Simulation summary

HSE gives TaMnCoAl (space group F-43m) a calculated band gap of 1.5 eV.
HSE gives LiPa5S8 (space group C2) a calculated band gap of 0.0 eV.
HSE predicts that Eu5Zr3S12 (space group P-62m) has a calculated band gap of 0.0 eV.
HSE gives AgAl5Se8 (space group P-42m) a calculated band gap of 2.2 eV.